r2SCAN+rVV10 run on Sr2CaZn2Ge2 (space group R-3m) finished: Bader volume averaged over Sr sites = 29.9 Å³, Bader volume averaged over Ca sites = 14.4 Å³, Bader volume averaged over Zn sites = 21.1 Å³, Bader volume averaged over Ge sites = 31.7 Å³
DFT-r2SCAN run on La6Rh3Te (space group P21/m) finished: Bader volume averaged over La sites = 26.9 Å³, Bader volume averaged over Rh sites = 33.6 Å³, Bader volume averaged over Te sites = 44.5 Å³
DFT-r2SCAN run on TiCoPt (space group Cmcm) finished: Bader volume averaged over Ti sites = 9.2 Å³, Bader volume averaged over Co sites = 12.0 Å³, Bader volume averaged over Pt sites = 20.1 Å³
DFT-r2SCAN run on Pd5Pt4Zn (space group Pmmm) finished: Bader volume averaged over Pd sites = 14.4 Å³, Bader volume averaged over Pt sites = 16.4 Å³, Bader volume averaged over Zn sites = 11.2 Å³
r2SCAN+rVV10 run on BaAg2GeTe4 (space group I222) finished: Bader volume averaged over Ag sites = 23.9 Å³, Bader volume averaged over Ba sites = 28.6 Å³, Bader volume averaged over Ge sites = 19.2 Å³, Bader volume averaged over Te sites = 40.0 Å³
DFT-r2SCAN run on VMn5Al4 (space group P4/mmm) finished: Bader volume averaged over V sites = 11.8 Å³, Bader volume averaged over Mn sites = 15.8 Å³, Bader volume averaged over Al sites = 12.3 Å³
DFT-r2SCAN run on La4Pd12P (space group I4mm) finished: Bader volume averaged over La sites = 18.9 Å³, Bader volume averaged over Pd sites = 18.7 Å³, Bader volume averaged over P sites = 14.6 Å³
DFT-r2SCAN run on Sr4Rh9Ga5 (space group R-3m) finished: Bader volume averaged over Sr sites = 17.4 Å³, Bader volume averaged over Rh sites = 20.7 Å³, Bader volume averaged over Ga sites = 14.0 Å³
DFT-r2SCAN run on LaY3Al8 (space group R3m) finished: Bader volume averaged over La sites = 23.2 Å³, Bader volume averaged over Y sites = 17.3 Å³, Bader volume averaged over Al sites = 21.8 Å³
DFT-r2SCAN run on SrTi(PO4)2 (space group C2/m) finished: Bader volume averaged over Sr sites = 17.8 Å³, Bader volume averaged over Ti sites = 6.7 Å³, Bader volume averaged over P sites = 2.8 Å³, Bader volume averaged over O sites = 15.5 Å³
DFT-r2SCAN run on LaIrC (space group P42/mmc) finished: Bader volume averaged over La sites = 20.3 Å³, Bader volume averaged over Ir sites = 24.8 Å³, Bader volume averaged over C sites = 12.2 Å³
DFT-r2SCAN run on InSnO2 (space group R-3m) finished: Bader volume averaged over In sites = 11.8 Å³, Bader volume averaged over Sn sites = 24.0 Å³, Bader volume averaged over O sites = 13.7 Å³